Formula & Symmetry & Functional & Calculated band gap [eV] \\
\hline
ZrIn2Cl6 & Fm-3m, no. 225 & HSE & 3.7 \\